Simulation summary

We ran transition-state theory on r²SCAN+rVV10 on a Ti monomer on Zn(0001) (remark: this method missed its lab check on barriers; functionals disagree on its spin) and found that its per-path rate constant for hopping in the lowest-barrier direction at 25 °C is 4.8e+08 s⁻¹, its per-path rate constant for hopping in the lowest-barrier direction at 100 °C is 3.3e+09 s⁻¹, its per-path rate constant for hopping in the lowest-barrier direction at 250 °C is 3e+10 s⁻¹ and its per-path rate constant for hopping in the lowest-barrier direction at 400 °C is 1e+11 s⁻¹.
We ran HSE06 hybrid DFT on germanium-site silver (Ag_Ge) in rutile GeO₂ (P4₂/mnm, no. 136) (net spin moment: 0 μB for charge +1, 1 μB for charge 0, metastable defect configuration for charge +1) and found that its ΔQ in the one-dimensional configuration coordinate diagram (+1/0) is 1.09 amu^½ Å and its maximum atomic displacement between charge states +1 and 0 is 0.11 Å.
We ran PBEsol on HSE06 geometries on a pair made of an oxygen vacancy and oxygen-site sulfur (V_O–S_O) in monoclinic HfO₂ (charge +1, spin 1/2, on the O site with 3 Hf at a mean 2.08 Å and the O site with 3 Hf at a mean 2.08 Å, about C1 symmetry, nucleus: Hf with 6 O at 2.03 to 2.28 Å and 1 S at 2.50 Å, 5.95 Å from the atom with the most spin) (remark: hardly checked against measurements for such a metal; the orbital term is left out, and may be large; the isotropic part lacks core polarization) and found that its ¹⁷⁷Hf isotropic hyperfine parameter a_iso is 46.3 MHz and its ¹⁷⁷Hf anisotropic hyperfine parameter b (A∥ = a + 2b) is 2.56 MHz.
We ran rev-vdW-DF2 on the reaction Ir(C2H4)2(acac)* + H* → Ir(C2H4)2* + Hacac* on Ir(100) (Hacac: acetylacetone (enol), acac: acetylacetonate) (remark: this method missed its lab check; the saddle is only one stage's, and another may be higher; DFT didn't follow the whole path; an earlier saddle may be higher) and found that its barrier height from the separately adsorbed reactants is 0.91 eV.
We ran r2SCAN meta-GGA on a Ga atom (bonded to 5 O; to 4 O without the defect; 2.71 Å from the defect) at interstitial H (charge -1; as a hydroxyl; nearest metals Ga at 2.3 Å, Ga at 2.6 Å, Ga at 2.7 Å, Zn at 3.0 Å and Ga at 3.2 Å) in amorphous Ga-Zn oxide (Ga:Zn = 5:1) (remark: such values missed their lab check; a learned potential made the glass; metals trap two of the electrons; includes a lasting rearrangement of the glass) and found that its ⁷¹Ga quadrupolar coupling constant C_Q is 11.7 MHz and its EFG asymmetry parameter η is 0.37.
We ran r²SCAN on HSE06 geometries on a pair made of nitrogen-site phosphorus and gallium-site boron (P_N–B_Ga) in α-GaN (charge +1, spin 1/2, about Cs symmetry, nucleus: Ga with 4 N at 1.93 to 2.00 Å, 4.37 Å from the atom with the most spin, mean of 2 alike) (remark: this charge is never the stable one; the isotropic part lacks core polarization; in a test radical the isotropic part was over 25% off the all-electron value) and found that its A_iso(⁶⁹Ga) is -23.2 MHz and its dipolar hyperfine coupling T(⁶⁹Ga) (A∥ = A_iso + 2T) is 2.31 MHz.
When a Ge dangling bond backed by two Si and one Ge near the interface of SiO₂ on relaxed Si₀.₂₅Ge₀.₇₅(001) (0.9 Å into the Si0.25Ge0.75 from interface 1, total charge 0, reaction: Ge• + H2 → Ge-H + H) is calculated with RPBE (remark: one path at one site in one model; the same calculation in HSE06 missed its lab check), the reaction energy for infinitely separated reactants and products is 1.51 eV.
We ran ωB97M-V//ωB97X-D3(BJ) on the reactant complex of the gas-phase protolysis WO2Cl2 + (CH3)2NNH2 → WO2(CH3N(CH3)NH)Cl + HCl (singlet) (remark: not checked against measurements) and found that its ΔH(298 K) relative to separated reactants is -101.3 kJ mol⁻¹.
When an O atom (bonded to 3 In at 2.02 to 2.11 Å) in In-Ga-Zn oxide (amorphous, 10:1:1 metal atomic ratio) (quenched, defect-free, sample ID 6) is calculated with HSE06 on r²SCAN geometries (remark: such values missed their lab check; a learned potential made the glass), the ¹⁷O quadrupolar coupling constant C_Q is 4.31 MHz.
When the band of the O-H stretch of OH bonded to Ru and Si (one mode per cell) at the reacting site after the step O-Ru(C5H5)* + HCOOH → O-Ru(O2CH)* + CpH (earlier: RuCp2 binds at O-H and loses Cp as CpH) on (101) surface of α-cristobalite SiO₂ with 4.9 Q³ silanols/nm² (slab model with a cell area of 1.6 nm²) is calculated with r²SCAN+rVV10 (remark: not checked against measurements; the product may have lower forms), the out-of-plane IR intensity per cell is 37 km/mol.
When a Ga atom (bonded to 5 O at 1.82 to 2.11 Å) in amorphous In-Ga oxide (In:Ga = 1:5) (defect-free, quenched sample 5) is calculated with HSE06 on r²SCAN geometries (remark: such values missed their lab check; a learned potential made the glass; the sign means little, as η is near 1), the ⁷¹Ga quadrupolar coupling constant C_Q is -20.6 MHz.
When sodium diffusion by exchange with a vacancy in ScAl (Pm-3m, no. 221) (substitutional on the Sc site, paired with a Sc vacancy, chemical potentials limited by the elemental phases or spontaneous vacancy formation, competing compounds neglected) is calculated with r2SCAN meta-GGA (remark: this method missed its lab check; the whole cell distorts, so it may depend on the cell's size; an upper bound; diffusion in real samples may be far faster), the activation energy of diffusion with equilibrium vacancies, Sc-rich is 2.96 eV and the activation energy of diffusion with equilibrium vacancies, Al-rich is 1.97 eV.
We ran optB88-vdW//rev-vdW-DF2 on BH₂OC(CH₃)(CHC(CH₃)(O))* → acac* + BH₂* on Co(0001) (acac: acetylacetonate) (remark: the same calculation in rev-vdW-DF2 missed its lab check; a lower, chelated state may have been missed) and found that its energy barrier for the surface reaction from the adsorbed initial state is 0.80 eV.
When an ordered monolayer of the phosphonic acid C12H24F3O3P (R-PO(OH)2 → RPO3H* + H*, R = 12,12,12-trifluorododecyl, H* on a surface anion) on bare rutile SnO₂(110) (coverage 2.33 molecules nm⁻², 1 per surface cell) is calculated with r²SCAN+rVV10 on rev-vdW-DF2 geometries (remark: not checked against measurements; sensitive to the slab's thickness; protons moved, so the layer isn't quite the equation's product), the average reaction energy per adsorbate (uncoated surface and gas as reference, negative = favourable) is -5.19 eV.
When a freestanding (10-10)-oriented film of wurtzite AlN (P63mc, 6 cation layers thick) (1 Sc_Al in a bare 3×2 cell of 92 Å², dopants in the first cation layer) is calculated with r²SCAN on r²SCAN+rVV10 geometries (remark: not checked against measurements), the solution energy (taking up rock-salt ScN and giving off wurtzite AlN) is 0.103 eV per Sc and the Δ(E_vac,near − E_vac,far) on doping (faces near to and far from the dopants) is -0.58 eV.
We ran RPBE//rev-vdW-DF2 on bond scission in HCOOH* to give HCO* and OH* on Ru(10-15) with a pre-existing CO adlayer of density 8.9 nm⁻² (periodic surface cell of 1.35 square nanometres) (remark: the barrier may be too high, as the path starts above the reactants' lowest state; the layer rearranges into a higher form than its reference, and a lower one may exist; the search may have missed a lower arrangement of the layer) and found that its ΔE_a,app (covered − clean), with gas-phase reference states is 1.94 eV.
We ran HISS on amorphous indium zinc oxide (1:2 In:Zn) with one O replaced by F (at an O site with original bond lengths of 1.92, 1.99 and 2.08 Å (Zn–O) and 2.10 Å (In–O)) (remark: a learned potential made the glass; not checked against measurements; one site in one model) and found that its energy change on filling the oxygen vacancy from ½F₂ (charge 0 before and +1 after, Fermi level at the conduction band edge, negative if favourable) is -4.09 eV and its energy change on filling the oxygen vacancy from ½F₂ (charge +2 before and +1 after, Fermi level at the conduction band edge, negative if favourable) is -4.55 eV.
We ran rev-vdW-DF2//r²SCAN+rVV10 on the reaction O-Co(C5H5)* + H2O → O-Co(OH)* + CpH (co-reactant's ligand exchange; following O-H* + CoCp2 → O-Co(C5H5)* + CpH; the grafted Co is bonded to one O and two OH of the surface) on hydroxylated α-Al₂O₃ substrate, (0001) face, bridging OH site density 15.3 nm⁻² (1.37 nm² simulation cell) (remark: r2SCAN+rVV10 missed its lab check on barriers; a higher saddle may lie on the way; the reference surface isn't in its lowest form; the reference surface relaxed to a lower form; the surface rearranged as it relaxed) and found that its transition-state energy relative to the adsorbed state is 1.20 eV, its E_TS relative to separated reactants is 0.56 eV, its E_a,rev (from adsorbed products) is 0.33 eV and its overall energy barrier including desorption (largest rise from any state to a later one) is 1.44 eV.
When the reaction HI(g) → I(surface) + 1/2 H2(g) on initially bare Si(100), with buckled dimers (p(2×2)), after adsorbing 8.5 I per nm² (1.18 nm² cell) is calculated with RPBE//r²SCAN+rVV10 (remark: r2SCAN+rVV10 missed its lab check on metals; a rebuilt layer, which a real surface needn't reach), the mean energy of reaction for building up this coverage from zero is -0.83 eV.
We ran rev-vdW-DF2 on COOH adsorbed on Mo(110) precovered with 1.1 PhMe per nm² (1.75 nm² cell) and found that its q_Bader(ads) is -1.05 e, its adsorption-induced work function change is 0.00 eV and its highest harmonic vibrational frequency of the adsorbate is 3563 cm^-1.
We ran r2SCAN meta-GGA on B segregated to the coincidence interface between Ru(0001) and TiN(001) (interfacial solute density of one atom per 1.01 nm², 16:11 surface cells in coincidence at 4.3°, TiN side strained by 3.1% and -0.2%) (remark: not checked against measurements; an idealized interface, with no sites tried inside the TiN) and found that its bulk-to-free-surface segregation energy of an interstitial solute, bulk Ru to TiN fracture surface (negative ⇒ segregation favoured) is 0.54 eV.
We ran LAK ΔSCF on r²SCAN geometries on an O atom (bonded to 1 Al at 1.76 Å and 2 Mo at 2.06 to 2.10 Å; 3.6 Å from the defect's centre; 1.9 Å into the amorphous Al2O3 from the electrode's outer plane) at interstitial C (in the electrode's outer plane) in a stack of a-Al₂O₃ between two Mo(110) contacts (6.2 extra O/nm²) (remark: atoms' shifts narrowly missed their lab check; one small model of the interface; the stack has a lower, rebuilt form; includes a wider rearrangement of the stack; the shift's zero is unsure by a few tenths of an eV) and found that its O 1s binding energy minus its average over sites 3 to 5.5 Å from the metal in amorphous Al₂O₃ without the defect is -1.87 eV.
When the surface reaction CH₃OH* → CH₃* + OH* on θ-phase CuAl₂(101) (Al/Cu termination) is calculated with optB88-vdW//rev-vdW-DF2 (remark: the same calculation in rev-vdW-DF2 missed its lab check), the energy barrier for the surface reaction from the adsorbed initial state is 1.06 eV and the E_TS relative to the gas-phase reactant is 0.32 eV.
When a Cl atom (bonded to 3 W of the surface) of reacted HfCl4 (split into Cl3Hf (on O and W) and Cl (on W)) on W(110) surface with a 1/2 ML (2×1) oxygen overlayer in threefold sites (0.88 nm⁻² coverage) is calculated with r²SCAN+rVV10 (remark: other products may be lower), the min. Cl-W bond length (to surface) is 2.47 Å, the longest adsorbate–surface Cl–W bond is 2.68 Å and the Δz above the uppermost heavy atom of the adsorbate-free surface is 0.8 Å.
When diffusion of the pair of substitutional Cl and a vacancy on Ru sites along the Σ5 (210)[001] symmetric tilt grain boundary in CsCl-type RuAl is calculated with DFT (PBEsol) (remark: not checked against measurements), the [1-20] migration barrier is 4.18 eV.
We ran HSE06 hybrid DFT on a near-interface V_Ga for Si₃N₄ on polar-face Al₀.₂₅Ga₀.₇₅N (d = 5.8 Å from interface 1 on the Al₀.₂₅Ga₀.₇₅N side, metal-polar Al₀.₂₅Ga₀.₇₅N (0001) contacting Si₃N₄, 4×N coordination) (remark: one site in one model; the defect moves or rebonds away from this site; a broken-symmetry spin state; this method missed its lab check) and found that its spacing of the (q/q−1) and (q+1/q) charge transition levels, U_eff = ε(q/q−1) − ε(q+1/q), at q = +2 is 0.28 eV and its spacing of the (q/q−1) and (q+1/q) charge transition levels, U_eff = ε(q/q−1) − ε(q+1/q), at q = +1 is -0.51 eV.
When the splitting of surface-bound SiH₄ into adsorbed SiH₃ and one hydrogen adatom on the silicon-terminated (112) face of tetragonal MoSi₂ precovered with 6.5 bromine atoms per square nanometer (periodic surface cell of 1.24 square nanometres) is calculated with optB88-vdW//rev-vdW-DF2 (remark: the same calculation in rev-vdW-DF2 missed its lab check on clean surfaces' barriers; the surface itself rearranges; the layer rearranges into a higher form than its reference, and a lower one may exist; the layer has a lower arrangement that the search missed), the reverse E_a relative to isolated adsorbed products is 0.61 eV.
When oxygen-site nitrogen (N_O) in HfZrO₄ (Pc, no. 7) (on the O sublattice with 2 Hf and 2 Zr neighbours, average bond length 2.19 Å, total magnetization 0 μB for q = +5 and 1 μB for q = +4, in a metastable structure at q = +5) is calculated with HISS (remark: it has rearranged away from the named sites; one charge is never the lowest (negative U); an unsure charge correction; a lower structure may be missing; the host also self-traps holes; such values missed their lab check), the vertical photoionisation energy for hole release from charge state +5 is 2.25 eV.
When the C_Si defect near the polar-face SiO₂/4H-SiC interface (interface 2, 4H-SiC (000-1) (C face)/amorphous SiO₂, d = 1.3 Å into the SiO₂, site bonded to 4 O atoms) is calculated with HSE06 hybrid DFT (remark: one site in one model; a metastable level; involves a charge that breaks a bond of the interface's own; this method missed its lab check), the 0/-1 trap level above the valence band edge of 4H-SiC is 2.64 eV, the 0/-1 defect level measured down from the conduction-band bottom of 4H-SiC is 0.49 eV, the E_t − E_v (0/-1), a-SiO₂ is 4.94 eV and the separation between the amorphous SiO₂ conduction-band edge and the 0/-1 trap level, E_C − E_t is 2.54 eV.
We ran harmonic transition-state theory on rev-vdW-DF2 on the reaction Ti(CH3)Cl3* + AlCl2* → Ti(CH3)Cl2* + AlCl3* on Al-terminated Al3Ti(110) (remark: this method missed its lab check on barriers) and found that its log₁₀(k_1/s⁻¹), forward step, per site with θ = 1 for each adsorbed reactant, T = 200 °C is 8.7, its log₁₀(k_1/s⁻¹), forward step, per site with θ = 1 for each adsorbed reactant, T = 300 °C is 9.4, its log₁₀(k_1/s⁻¹), forward step, per site with θ = 1 for each adsorbed reactant, T = 400 °C is 9.8 and its common logarithm of the rate constant of the back reaction in s⁻¹ per site, at 300 °C and unit coverages is 10.8.
We ran detailed balance with unit sticking on r²SCAN+rVV10//rev-vdW-DF2 on O₂(ads) on NiAl(100) with Al termination (remark: the same calculation in rev-vdW-DF2 missed its lab check on binding energies; some starts fell apart, so it may be short-lived) and found that its log10 k_des(200 °C) in s⁻¹ is -25.2, its log10 k_des(300 °C) in s⁻¹ is -18.1 and its log10 k_des(400 °C) in s⁻¹ is -13.1.
When thermal atomic layer deposition of Rh on Rh(211) using [RhCl(CO)₂]2 and Si₂H₆ (doses: 10 Pa for 2 s then 100 Pa for 10 s, with 5 s purges) is calculated with a mean-field microkinetic model on r²SCAN+rVV10//rev-vdW-DF2 (worse than guessing on published processes) (remark: this model missed its lab check; every site acts as a step edge in the model; the model has no sink for the precursor's carbon, so any that stays limits growth; some by-products' volatility is assumed; saturation is unsure, as dense layers rebuild the surface; the slab's lower magnetic state isn't used; unlimited, CVD-like growth from an endless supply of gas), the net growth per cycle (GPC) of Rh at 400 °C is 420 atoms/nm².